Calculated properties

| formula | symmetry | case | theory | remark | conduction-band effective mass [m_e] |
|---|---|---|---|---|---|
| Ti3GeO8 | Cmmm | - | PBE | - | 0.86 |
| GeHfMg<sub>2</sub>O<sub>6</sub> | R3, no. 146 | - | RPBE | - | 0.52 |
| nickel diarsenide | C2/c, no. 15 | - | LDA | doubtful: the gap is so narrow that the bands may be inverted | 0.61 |
| CaH<sub>12</sub>I<sub>2</sub>O<sub>6</sub> | P321, no. 150 | - | AM05 | - | 0.38 |
| AlGa<sub>5</sub>P<sub>6</sub> | Cm, no. 8 | - | PBE | doubtful | 0.15 |
| HfO<sub>4</sub>Sn | P-42<sub>1</sub>m, no. 113 | +3% [110] uniaxial strain | PBEsol | - | 0.38 |
| Cu<sub>2</sub>HfSe<sub>4</sub>Zn | I-4, no. 82 | +2% [001] uniaxial strain | PBEsol | - | 0.50 |
| TiSiC2 | P3m1 | on the lattice of HfSiC2 | PBEsol | doubtful | 1.12 |
| NaYbTe2 | R-3m | - | PBEsol | - | 0.41 |
| AuBr | P42/ncm | -1.2% biaxial strain in the (001) plane | PBE+D3 | - | 0.56 |
| Ge<sub>3</sub>HfN<sub>8</sub>SiSn | Pm, no. 6 | +1.5% [100] uniaxial strain | LDA | doubtful: the differences between the cells may be largely numerical noise or rounding | 0.27 |
| Al<sub>2</sub>LaO<sub>6</sub>Y | P-3m1, no. 164 | - | r2SCAN | - | 0.41 |
| WMo3S3Te5 | Pm | at 1 GPa | vdW-DF | - | 0.77 |
| Au2O3 | Fdd2 | +1.6% uniaxial strain along [001] | AM05 | - | 0.97 |
| GePb<sub>2</sub>Se<sub>3</sub> | P3m1, no. 156 | P3m1-type order, 33% pairs of dissimilar atoms | PBE | doubtful: the cells may differ in a second way, such as a distortion that only some of them made, so their differences needn't come from the stated change | 0.16 |
| AsO<sub>10</sub>PSb<sub>2</sub> | C2, no. 5 | -1.5% [001] uniaxial strain | revPBE+D3(BJ) | - | 0.56 |
| K<sub>6</sub>Te<sub>4</sub>Zn | P6<sub>3</sub>mc, no. 186 | - | r2SCAN | - | 0.31 |
| N<sub>8</sub>Si<sub>5</sub>Zr | Pm, no. 6 | - | PBE | - | 1.14 |
| Ba<sub>3</sub>O<sub>9</sub>Ti<sub>2</sub>Zr | Cmmm, no. 65 | +0.8% [100] uniaxial strain | PW91 | doubtful: the result may have an error that comes from the set-up or the analysis | 0.63 |
| defect chalcopyrite zinc gallium selenide | I-4, no. 82 | - | PBE+U | - | 0.15 |
| BaHf<sub>2</sub>O<sub>6</sub>Sr | Amm2, no. 38 | - | RPBE | doubtful | 0.49 |
| Rb2Se5 | P212121 | on the lattice of Cs2Se5 | PBE | - | 1.77 |
| BiSbSe3 | - | sheet, +2.4% biaxial strain in its plane | r2SCAN | - | 0.12 |
| monoclinic hafnium oxide | P2<sub>1</sub>/c, no. 14 | - | PBE | - | 1.44 |